| Crystal | Space group | System | Functional | Result |
|---|---|---|---|---|
| K3Be4(P3O10)(PO4)2 | P21212 | - | r2SCAN+rVV10 | formation enthalpy -2.7 eV/atom |
| KMgAs (potassium magnesium arsenide) | P4/nmm | start: r²SCAN | G₀W₀@r2SCAN | lowest direct Eg^QP (G0W0 from r2SCAN) 2.56 eV; lowest direct bandgap relative to the fundamental bandgap (one-shot GW from r2SCAN) 0.05 eV |
| Ta5O11 (tantalum oxide) | P-4m2 | - | r2SCAN+rVV10 | smallest principal plasma frequency ħω_p 0.18 eV; total solar absorptance of a smooth, flat surface 58 %; localized surface plasmon resonance quality factor −ε1/ε2 at 633 nm 0.00; reflectance R at λ = 633 nm 37 %; T_vis (daylight, 10 nm thick film) 86 %; reflectance difference between polarizations at 633 nm 27 points |
| SiB2N3 | Imm2 | - | GW (G₀W₀@r2SCAN) | calculated energy band gap 5.0 eV |
| Mg2Rh | Pnma | - | r2SCAN | density 5.10 g/cm³; energy relative to the most stable decomposition products 28 meV per atom; cohesive energy of the solid 3.36 eV/atom; Fermi-level density of states 0.39 per eV per atom |
| Cs2SrTa2O7 | P-1 | - | r2SCAN | mean atomic volume 22 Å^3/atom |
| LiICl2 | R-3m | - | r2SCAN+rVV10 | mean atomic volume 26 Å^3/atom |
| Pt4Zn3Ge5 (platinum zinc germanide) | P-4m2 | - | r2SCAN, for the best-conducting or the mean polarisation | lowest plasmon excitation energy (polarization-averaged or polarized along the best-conducting direction) 16.89 eV |
| CaMgCd4 intermetallic | P6/mmm | - | r2SCAN | magnetization M 0.0 μ_B/atom |
| CrB-type ZrSi | - | - | r2SCAN | lowest principal resistivity ρ_min at 300 K (phonon scattering only) 11.42 uOhm cm; resistivity anisotropy ρ_max/ρ_min 1.31; phonon-limited resistivity at 77 K from the Ziman formula (r2SCAN) 1.29 uOhm cm; phonon-limited (1/ρ)(dρ/dT) at T = 300 K from r2SCAN 0.40 % per K; Drude momentum relaxation time at T = 300 K calculated with r²SCAN 27.1 fs; ħω_p (r²SCAN) 3.67 eV |
| Hf2Zn intermetallic | I4/mmm | - | r2SCAN | density 11.98 g/cm³; energy relative to the most stable decomposition products -14 meV per atom; cohesive energy of the solid 4.93 eV/atom; Fermi-level density of states 0.67 per eV per atom |
| ordered Ta0.5Nb0.5SeCl | Pmn2_1 | - | optB86b-vdW | mean atomic volume 21 Å^3/atom |
| CaHf2N3 (calcium hafnium nitride) | P-3m1 | - | r2SCAN+rVV10, for the best-conducting or the mean polarisation | photon energy at which the interband ε2 reaches 1 for the best-conducting or the mean polarization 0.64 eV; lowest plasmon excitation energy (polarization-averaged or polarized along the best-conducting direction) 2.02 eV |
| ThNiPb | F-43m | - | r2SCAN | formation enthalpy -0.6 eV/atom |
| LaMgPb | P-62m | - | PBE | density 6.87 g/cm³; energy relative to the most stable decomposition products 0 meV per atom; cohesive energy of the solid 3.33 eV/atom; Fermi-level density of states 1.05 per eV per atom |
| HfB12 (hafnium boride) | Fm-3m | - | r2SCAN | net transport spin polarization along the majority-spin direction 0.0 %; minimum plasma energy ħω_p over all directions 6.79 eV; largest plasma energy ħω_p along any direction 6.79 eV; resistivity–MFP product 13.0 10⁻¹⁶ Ω m²; resistivity–mean free path product along the most favorable axis 13.0 10⁻¹⁶ Ω m²; ρλ along the worst axis 13.0 10⁻¹⁶ Ω m² |
| Pd4AuTl2Se2 (palladium gold thallium selenide) | P4/mmm | - | r2SCAN+rVV10 | magnetization M 0.0 μ_B/atom |
| CaMgAl4 intermetallic | F-43m | - | r2SCAN | width of the spectral range with hyperbolic behavior 0.00 eV; C* (CIE L*C*h) 3; CIELAB lightness 87; CIELAB a* -2; b* (yellowness/blueness) -2; smallest principal plasma frequency ħω_p 6.83 eV |
| La4Nb3O12(AsO4) | P-4 | - | r2SCAN | mean atomic volume 14 Å^3/atom |
| β-ZnC2O4 | - | - | r2SCAN, of the electrons alone, at long wavelengths | birefringence δ 0.218; index of refraction 1.752 |
| LuAgSe2 (lutetium silver selenide) | P-42_1m | - | r2SCAN | m*_DOS,e 0.55 m₀; m*e along the lightest axis 0.45 m₀; heaviest principal electron mass 0.53 m₀; energy of the next band above the CBM at the same k-point, relative to the CBM 0.20 eV; DOS effective mass md* for holes 0.55 m₀; smallest principal effective mass of holes 0.55 m₀ |
| Pb3In2Se6 (lead indium selenide) | C2/m | - | r2SCAN | mean atomic volume 28 Å^3/atom |
| Cu3Ga3Se4S2 | C2 | - | HSE06 | calculated minimum direct band gap 1.50 eV; density 5.13 g/cm³ |
| LaCd2SbO6 | Pc | - | r2SCAN | magnetization M 0.0 μ_B/atom |